Calculated properties

| compound | symmetry | theory | remark | result |
|---|---|---|---|---|
| TaNSe | R-3m | r²SCAN+rVV10 | may be too low, without LO-TO splitting | upper limit of the phonon spectrum 702 cm^-1 |
| Ba2SnO2Se2 | I4/mmm | DFT-r2SCAN | - | upper limit of the phonon spectrum 444 cm^-1; highest long-wavelength LO phonon frequency ω_LO 402 cm^-1; centroid of the phonon DOS 169 cm^-1; θ_D (from mean phonon frequency) 324 K; max. phononic bandgap width 0 cm^-1; ZPVE 31.4 meV atom⁻¹ |
| CaSc(BO3)2 | R-3 | DFT-r2SCAN | may be too low, without LO-TO splitting | upper limit of the phonon spectrum 1219 cm^-1 |
| LaSiBO5 | P31 | DFT-r2SCAN | - | upper limit of the phonon spectrum 1156 cm^-1; highest long-wavelength LO phonon frequency ω_LO 1145 cm^-1; centroid of the phonon DOS 519 cm^-1; θ_D (from mean phonon frequency) 996 K; max. phononic bandgap width 27 cm^-1; ZPVE 96.6 meV atom⁻¹ |